Crystal & Case & Theory & Remark & Result \\
\hline
α-aluminium oxide & Zn-H pair (Zn_Al–H_i), charge -1, spin 1/2, about C3 symmetry, nucleus: Zn with 1 H at 1.77 Å and 6 O at 1.99 to 2.15 Å, part of the defect, 1.77 Å from the atom with the most spin & DD-PBE0 on HSE06 geometries & this charge is never the stable one & quadrupole coupling eQVzz/h of ⁶⁷Zn 3.13 MHz; net spin on the atom (in its Voronoi cell) 0.025 electrons \\
single Pd adatom at a close-packed step of Mo(110) & - & GGA-PBEsol & the same calculation in r2SCAN+rVV10 missed its lab check on barriers & hopping barrier on the upper terrace 0.469 eV; hopping barrier along the step's foot 0.341 eV; barrier for descending the step by a hop, from its upper edge 0.828 eV; Ehrlich-Schwoebel barrier by a hop (descent saddle less terrace saddle) 0.496 eV; barrier for descending the step by exchange, from its upper edge 1.048 eV; Ehrlich-Schwoebel barrier by exchange (descent saddle less terrace saddle) 0.716 eV \\
amorphous ternary oxide containing gallium and zinc in a mole ratio of 2 to 1 & Zn atom (bonded to 5 O; 3.57 Å from the defect) at interstitial H (charge -1; as H on metal; nearest metals Ga at 1.5 Å, Ga at 2.5 Å, Ga at 2.8 Å, Ga at 3.0 Å and Ga at 3.1 Å) & HSE06 on r2SCAN geometries & such values missed their lab check; a learned potential made the glass; usually not the lowest form at this charge & quadrupole coupling C_Q of ⁶⁷Zn -15.8 MHz \\
sinoite (disilicon dinitride oxide) & Cr replacing Si (CrSi), charge -1, spin 3/2, about C1 symmetry, nucleus: Cr with 1 O at 1.84 Å and 3 N at 1.91 to 1.92 Å, part of the defect and with the most spin & DD-PBE0 on HSE06 geometries & transition-metal guests' couplings missed their lab check; the orbital term is left out, and may be large & isotropic ⁵³Cr hyperfine coupling a 25.4 MHz; axial ⁵³Cr hyperfine coupling b (A∥ = a + 2b) -3.49 MHz \\
wurtzite aluminum nitride & B-Li pair (BAl–LiAl), charge -1, spin 1/2, about C1 symmetry, nucleus: Al with 4 N at 1.86 to 1.96 Å, 1.96 Å from the atom with the most spin & HSE & the isotropic part lacks core polarization & principal ²⁷Al hyperfine value (smallest in size) -21.7 MHz; principal ²⁷Al hyperfine value (middle in size) -24.4 MHz; principal ²⁷Al hyperfine value (largest in size) -25.2 MHz \\
aqueous-phase scission of the aluminum–oxygen bond in AlF2(H2O)-OAl(OH)2(H2O) (a molecular model for Al2O3) by H2O2 (whose oxygen–oxygen bond stays intact) & 3 additional explicit water molecules, 1 M etchant, pathway in which the metal first binds the incoming group & LC-ωPBE-D3(BJ)/SMD//B3LYP-D4 & this method missed its lab check; includes the metal's uptake of water; the metal may hold too few waters; forms with a further bridge, which can be much lower, were left out & Gibbs energy of the product complex relative to the separated reactants (25 °C) 3.4 kJ/mol \\
gaseous VF & name: vanadium monofluoride & G0W0@ωB97X-D3(BJ)//ωB97X-D3(BJ) & not checked against measurements & binding energy of occupied level 1 (counted from the highest, with levels of like energy grouped) 7.4 eV; binding energy of occupied level 2 (counted from the highest, with levels of like energy grouped) 8.6 eV; binding energy of occupied level 3 (counted from the highest, with levels of like energy grouped) 8.8 eV; binding energy of occupied level 4 (counted from the highest, with levels of like energy grouped) 13.5 eV; binding energy of occupied level 5 (counted from the highest, with levels of like energy grouped) 13.8 eV; binding energy of occupied level 6 (counted from the highest, with levels of like energy grouped) 14.1 eV \\
amorphous HfO2 between Ti3AlC(001) electrodes & C atom (bonded to 6 Ti at 2.07 to 2.12 Å; 2.9 Å from the defect's centre; 2.0 Å into the electrode from the electrode's outer plane) at interstitial H (4.0 Å into the electrode from the electrode's outer plane) in a stack & r²SCAN & one small model of the interface; the stack's own moments are left out & Bader charge of C (ground state) -2.30 e \\
Sc-N hydrolysis step in acidic wet etching of ScN (modeled by the ScF2(H2O)-NHSc(OH)2(H2O) cluster) with aqueous H3O⁺ & hydrolysis in 1 M etchant with 3 extra explicit solvent waters & ωB97M-V/SMD//B3LYP-D4 & this method missed its lab check; the change with temperature is unreliable; the metal has fewer neighbors than in many solids, so may react far more easily than its film; the metal may hold too few waters; ωB97M-V's barriers on metals are below measured ones; forms with a further bridge, which can be much lower, were left out & Gibbs energy barrier at 80 °C (largest rise from the reactants or any minimum reached first) 62.4 kJ/mol; log10 of the Eyring rate per bond in s⁻¹ (80 °C, 1 mol/L of etchant) 3.6; Gibbs energy barrier at 160 °C (largest rise from the reactants or any minimum reached first) 65.4 kJ/mol; log10 of the Eyring rate per bond in s⁻¹ (160 °C, 1 mol/L of etchant) 5.1 \\
α-gallium(III) nitride & Al-Mn pair (AlGa–MnGa), charge +1, spin 3/2, about C1 symmetry, nucleus: Ga with 4 N at 1.93 to 2.00 Å, 3.22 Å from the atom with the most spin & r2SCAN on HSE06 geometries & - & quadrupole coupling eQVzz/h of ⁶⁹Ga 14.4 MHz; net spin on the atom (in its Voronoi cell) 0.013 electrons \\
Me3SiNMe2/bare TiC(100) & molecular adsorption, coverage 0.82 nm⁻² & r2SCAN+rVV10 & - & shortest bond from adsorbate N to surface Ti 2.56 Å; largest change in Si-N bond length on adsorption 0.062 Å; largest change in C-N bond length on adsorption 0.028 Å \\
hydroxylated hexagonal La2O3(0001), with 10.0 OH per nm² & O atom (in C5H7O2; bonded to C, and to La of the surface) of reacted acetylacetone (enol) (split into C5H7O2 (on La) and H (on O)), coverage 0.83 per nm² & PBEsol ΔSCF on r2SCAN+rVV10 geometries & its lab check passed, but had no case like this; one of several forms of this termination; the surface is metastable, as it has a lower form; other products may be lower; a little less sure, as it converged slowly & core-level O 1s binding energy (from the vacuum level of the adsorbate-free surface, calibrated to one measured line) 535.13 eV \\